Simulation summary

At the HSE06 on r2SCAN geometries level, a Zn atom (bonded to 5 O; 2.66 Å from the defect) at an O vacancy holding two H (charge +2; as one H on metal and a hydroxyl; the missing O was bonded to 3 Ga and 1 Zn; nearest metals Ga at 1.8 Å, Ga at 2.0 Å, Ga at 2.4 Å, Zn at 2.7 Å and Ga at 3.5 Å) in amorphous In-Ga-Zn-O (In:Ga:Zn = 1:4:1) (remark: such values missed their lab check; a learned potential made the glass) shows a ⁶⁷Zn quadrupole coupling constant (C_Q) of -30.0 MHz.
According to HSE06 on r2SCAN geometries, a Zn atom (bonded to 4 O at 1.90 to 2.09 Å) in amorphous Ga-Zn oxide (Ga:Zn = 1:2) (defect-free, quenched sample 7) (remark: such values missed their lab check; a learned potential made the glass) has a ⁶⁷Zn quadrupole coupling constant (C_Q) of 36.8 MHz.
At the r2SCAN level, a Zn atom (bonded to 5 O; 3.13 Å from the defect) at interstitial H (charge -1; as H on metal; nearest metals In at 1.8 Å, Zn at 1.9 Å, Zn at 2.5 Å, Zn at 3.0 Å and Zn at 3.0 Å) in amorphous In-Ga-Zn-O (In:Ga:Zn = 1:3:6) (remark: such values missed their lab check; a learned potential made the glass; usually not the lowest form at this charge) shows a ⁶⁷Zn quadrupole coupling constant (C_Q) of 36.1 MHz and an EFG tensor asymmetry of 0.13.
At the HSE06 on r2SCAN geometries level, a Zn atom (bonded to 4 O; 3.66 Å from the defect) at an O vacancy with one H 3.6 Å away (charge -1; as H on metal; the missing O was bonded to 1 In, 2 Ga and 1 Zn; the metals nearest to the vacant site are Ga at 1.3 Å, In at 1.7 Å, Zn at 2.7 Å, Ga at 3.1 Å and Zn at 3.3 Å) in amorphous In-Ga-Zn-O (In:Ga:Zn = 2:1:3) (remark: such values missed their lab check; a learned potential made the glass; metals trap two of the electrons, and in HSE06 such forms are almost never as stable as charge +1) shows a ⁶⁷Zn quadrupole coupling constant (C_Q) of 27.1 MHz.
According to LAK on r2SCAN geometries, a Zn atom (bonded to 4 O; 2.50 Å from the defect) at an O vacancy (charge +2; the missing O was bonded to 1 In and 2 Zn; nearest metals Zn at 2.2 Å, In at 2.2 Å, Zn at 2.2 Å, Zn at 2.5 Å and Zn at 2.8 Å) in indium zinc oxide (amorphous, 1 In per 3 Zn) (remark: such values missed their lab check; a learned potential made the glass) has a ⁶⁷Zn quadrupole coupling constant (C_Q) of 17.5 MHz.
At the r2SCAN level, a Zn atom (bonded to 4 O; 2.17 Å from the defect) at an O vacancy holding two H (charge +2; as one H on metal and a hydroxyl; the missing O was bonded to 4 Zn; nearest metals Zn at 1.9 Å, Zn at 2.0 Å, Zn at 2.2 Å, Zn at 2.4 Å and Zn at 2.7 Å) in indium zinc oxide (amorphous, 1 In per 5 Zn) (remark: such values missed their lab check; a learned potential made the glass; the sign means little, as η is near 1) shows a ⁶⁷Zn quadrupole coupling constant (C_Q) of 10.8 MHz and an EFG tensor asymmetry of 0.97.
At the r2SCAN level, a Zn atom (bonded to 4 O; 2.58 Å from the defect) at interstitial H (charge -1; as a hydroxyl; nearest metals Zn at 2.6 Å, In at 2.7 Å, Ga at 2.8 Å, In at 2.9 Å and In at 2.9 Å) in amorphous In-Ga-Zn oxide (In:Ga:Zn = 5:1:6) (remark: such values missed their lab check; a learned potential made the glass; it may ionize in a larger cell; metals trap two of the electrons, and in HSE06 such forms are almost never as stable as charge +1) shows a ⁶⁷Zn quadrupole coupling constant (C_Q) of -19.2 MHz and an EFG tensor asymmetry of 0.79.
According to LAK on r2SCAN geometries, a Zn atom (with a share of the trapped electrons; neighbours O at 1.95, 2.01 and 2.07 Å; nearest metal Zn at 2.53 Å; 1.65 Å from the defect) at an O vacancy (charge 0; the missing O was bonded to 1 In and 3 Zn; nearest metals Zn at 1.5 Å, Zn at 1.7 Å, Zn at 1.8 Å, In at 2.8 Å and In at 2.9 Å) in amorphous In-Zn oxide (In:Zn = 1:2) (remark: such values missed their lab check; a learned potential made the glass) has a ⁶⁷Zn quadrupole coupling constant (C_Q) of 10.0 MHz and an EFG tensor asymmetry of 0.66.
According to LAK on r2SCAN geometries, a Zn atom (bonded to 4 O; 3.53 Å from the defect) at interstitial H (charge -1; as H on metal; nearest metals Zn at 1.9 Å, In at 1.9 Å, Zn at 2.2 Å, Zn at 2.5 Å and Zn at 3.2 Å) in amorphous In-Ga-Zn-O (In:Ga:Zn = 1:1:4) (remark: such values missed their lab check; a learned potential made the glass; usually not the lowest form at this charge; includes a lasting rearrangement of the glass) has a ⁶⁷Zn quadrupole coupling constant (C_Q) of -25.5 MHz.
According to r2SCAN, a Zn atom (bonded to 4 O; 2.41 Å from the defect) at interstitial H (charge -1; as H on metal; nearest metals Ga at 1.6 Å, Zn at 2.3 Å, Zn at 2.4 Å, Ga at 2.7 Å and Zn at 3.1 Å) in amorphous In-Ga-Zn-O (In:Ga:Zn = 1:3:2) (remark: such values missed their lab check; a learned potential made the glass; usually not the lowest form at this charge) has a ⁶⁷Zn quadrupole coupling constant (C_Q) of -21.7 MHz and an EFG tensor asymmetry of 0.65.
According to r2SCAN, a Zn atom (bonded to 4 O; 3.93 Å from the defect) at an O vacancy holding two H (charge 0; as two H on metals; the missing O was bonded to 4 Zn; nearest metals Zn at 1.6 Å, Zn at 2.1 Å, Zn at 2.1 Å, Zn at 2.7 Å and Zn at 3.5 Å) in gallium zinc oxide (amorphous, 1 Ga per 5 Zn) (remark: such values missed their lab check; a learned potential made the glass; includes a lasting rearrangement of the glass) has a ⁶⁷Zn quadrupole coupling constant (C_Q) of -23.1 MHz and an EFG tensor asymmetry of 0.79.
According to HSE06 on r2SCAN geometries, a Zn atom (bonded to 4 O; 3.69 Å from the defect) at an O vacancy with one H 2.2 Å away (charge -1; as H on metal; the missing O was bonded to 2 In and 1 Zn; the metals nearest to the vacant site are In at 1.6 Å, In at 1.8 Å, Zn at 2.3 Å, In at 3.2 Å and In at 3.3 Å) in indium zinc oxide (amorphous, 1 In per 1 Zn) (remark: such values missed their lab check; a learned potential made the glass; the structure isn't a minimum in HSE06; it may ionize in a larger cell; metals trap two of the electrons, and in HSE06 such forms are almost never as stable as charge +1) has a ⁶⁷Zn quadrupole coupling constant (C_Q) of -21.0 MHz.
At the HSE06 on r2SCAN geometries level, a Zn atom (bonded to 4 O; 3.68 Å from the defect) at an O vacancy (charge +2; the missing O was bonded to 2 Ga and 1 Zn; nearest metals Ga at 1.8 Å, Zn at 2.5 Å, Ga at 2.6 Å, Ga at 2.7 Å and Ga at 3.4 Å) in gallium zinc oxide (amorphous, 1 Ga per 1 Zn) (remark: such values missed their lab check; a learned potential made the glass; includes a lasting rearrangement of the glass) shows a ⁶⁷Zn quadrupole coupling constant (C_Q) of -14.9 MHz.
At the LAK on r2SCAN geometries level, a Zn atom (bonded to 4 O; 3.38 Å from the defect) at an O vacancy with two H 3.4 and 5.8 Å away (charge +2; as one H on metal and a hydroxyl; the missing O was bonded to 2 Ga and 1 Zn; the metals nearest to the vacant site are Ga at 1.7 Å, Ga at 2.0 Å, Zn at 2.2 Å, Ga at 3.3 Å and Zn at 3.4 Å) in gallium zinc oxide (amorphous, 2 Ga per 1 Zn) (remark: such values missed their lab check; a learned potential made the glass; includes a lasting rearrangement of the glass) shows a ⁶⁷Zn quadrupole coupling constant (C_Q) of 15.0 MHz.
According to HSE06 on r2SCAN geometries, a Zn atom (neighbours O at 1.91 and 1.94 Å; H at 1.55 Å; nearest metal Zn at 2.95 Å; 1.55 Å from the defect) at an O vacancy with one H 2.1 Å away (charge -1; as H on metal; the missing O was bonded to 1 Ga and 3 Zn; the metals nearest to the vacant site are Ga at 1.7 Å, Zn at 1.8 Å, Zn at 2.0 Å, Zn at 2.6 Å and Zn at 2.7 Å) in amorphous InGaZnO4 cooled from the melt at 270 K/ps (remark: such values missed their lab check; a learned potential made the glass; it may ionize in a larger cell; metals trap two of the electrons, and in HSE06 such forms are almost never as stable as charge +1; includes a lasting rearrangement of the glass) has a ⁶⁷Zn quadrupole coupling constant (C_Q) of 54.3 MHz and an EFG tensor asymmetry of 0.46.
At the HSE06 on r2SCAN geometries level, a Zn atom (bonded to 4 O at 1.95 to 2.00 Å) in amorphous In-Ga-Zn-O (In:Ga:Zn = 2:1:2) (pristine, quenched model 7) (remark: such values missed their lab check; a learned potential made the glass; the sign means little, as η is near 1) shows a ⁶⁷Zn quadrupole coupling constant (C_Q) of 12.9 MHz.